* Al in Fm-3m, (112) surface, unreconstructed, vicinal to (111): LDA on rescaled PBEsol geometries (remark: not checked against measurements) surface energy 1.1 J/m²; vs measured: Al (Fm-3m): mean surface energy 1.14 J/m² (in ultra high vacuum or helium)
* Nb (columbium), Zn_Nb: PBEsol (remark: this method makes the host too soft in shear; this method missed its lab check) slope of the formation energy with tensile biaxial strain in the (110) plane 20 meV/%, slope of the formation energy with tensile strain under uniaxial stress along [100] 12 meV/%
* the gas-phase dissociative electron attachment e⁻ + AlFBr2 → AlFBr⁻ + Br: CCSD(T)//ωB97X-D3(BJ) (remark: not checked against measurements) thermochemical threshold energy at 0 K 1.93 eV
* monoclinic zirconium(IV) oxide, Re_Zr, net magnetization 0 μB (q = +3), 1 μB (q = +2): HISS (remark: the host also self-traps holes; such barriers missed their lab check, and real ones can be far lower) classical capture barrier from the configuration-coordinate curves (hole capture at charge +2) 0.15 eV, Marcus capture barrier (hole capture at charge +2) 0.11 eV
* GaAs (gallium monoarsenide) in No. 216, [100] tensile test at a constant confining pressure of 8 GPa, other stresses relaxed, stress and strain measured from the hydrostatically compressed state: r2SCAN transverse strain (perpendicular to the load and to [010], at 15% tensile strain) -4.2 %, transverse strain (perpendicular to the load and to [010], at 17.5% tensile strain) -4.7 %, transverse strain (perpendicular to the load and to [010], at 20% tensile strain) -5.2 %, transverse strain (perpendicular to the load and to [010], at 22.5% tensile strain) -5.6 %, transverse strain (perpendicular to the load and to [010], at 25% tensile strain) -6.2 %
* LaF3(0001), reaction La* + 3 F* + 2 SiH4(g) → La vacancy + LaH2F(g) + 2 SiH3F(g) at a top La atom (originally bonded to 9 F), simulation cell with a 1.33 nm² cross-section parallel to the surface: RPBE//r2SCAN+rVV10 (remark: r2SCAN+rVV10 missed its lab check on which materials etch) overall reaction energy per atom removed 5.96 eV
* MeSO3H adsorbed on bare Co(0001), coverage 1.19 per nm², reacted: split into CH3SO2 (on Co) and OH (on Co), 1 S-O bond opened: r2SCAN+rVV10 (remark: this method missed its lab check; other products may be lower) reactive adsorption energy from the gas (negative if exothermic) -2.61 eV
* the reaction CHCHCHCO* → CHCHCHC* + O* on Cu(111): harmonic transition-state theory on rev-vdW-DF2 (remark: this method missed its lab check on barriers) log10 of the forward rate constant in s⁻¹ (200 °C) -3.0, log10 of the forward rate constant in s⁻¹ (300 °C) -0.2, log10 of the forward rate constant in s⁻¹ (400 °C) 1.8, log10 of the backward rate constant in s⁻¹ (300 °C, per site at unit coverages) 6.0
* homogeneous gas reaction SiCl4 + CH3 → SiCl3 + CH3Cl (abstraction route): r2SCAN-D4//ωB97X-D3(BJ) reaction enthalpy at 298 K 108.2 kJ/mol
* (111) surface of silicon with every outermost atom terminated by a single hydrogen atom, etch step (*Si)3Si• + HBr(g) → (*Si)3SiBr + H(g) (the dangling bond taking Br from HBr), computational cell spanning 1.15 nm² in the surface plane: rev-vdW-DF2//r2SCAN+rVV10 (remark: not checked against measurements) adsorption energy before reaction (negative if bound) -0.36 eV, reaction energy (from the separated reactants to the separated products) 0.27 eV, reaction energy (from the separated reactants to the adsorbed products, before desorption) 0.23 eV, desorption energy of the gaseous product 0.04 eV
* Cu-doped Σ5 (001) twist grain boundary in fcc Ir, one impurity atom per 0.74 nm²: r2SCAN (remark: not checked against measurements) free-surface segregation energy from a substitutional site in bulk Ir (negative if bound) (solute left where the cleavage finds it) -0.68 eV
* AlN(10-10), with one NH2 on each top Al and one H on each top N, band of the rock of NH2 bonded to Al (6 modes per cell), 0.9 nm² cell: r2SCAN+rVV10 share of the named motion in the band 66 %
* interstitial-type H defect near the boundary of non-crystalline HfO2 on non-crystalline Al2O3, distance to interface 2 = 0.8 Å, in a-Al2O3, CN(O) = 1 at q = +1, CN(Hf) = 2 at q = -1: HISS (remark: one site in one model; the H stays a proton, with its electrons on the stack's own atoms; not converged with the cell's size; a charge may be bound only by the small cell; its depth differs with its charge; the same calculation in HSE06 missed its lab check) effective correlation energy U (charge 0) -3.26 eV
* a vacancy of S in free-standing monolayer MoS2 (2H) under 2% biaxial compression: r2SCAN+rVV10 (remark: not checked against measurements) formation energy when neutral (from α-S) 2.61 eV, formation energy when neutral (Mo-rich) 1.24 eV, formation energy when neutral (S-rich) 2.61 eV
* gaseous SiMe3(OtBu), name: (tert-butoxy)trimethylsilane: PBE0-D3(BJ)//ωB97X-D3(BJ) (remark: not checked against measurements) vertical ionization energy 9.15 eV, adiabatic ionization energy 8.80 eV
* polar orthorhombic ZrO2 (space group 29) with cation-site Mg at 3.12% and compensating O vacancies on 1.56% of the O sublattice, (001) film, εxx = εyy = +3%, single SQS cell (Zr31MgO63), lowest unconstrained switching pathway found, 32 f.u. switched: r2SCAN+rVV10 volume per cation site (at the transition state) 35.44 Å³, calculated band gap (at the transition state) 4.0 eV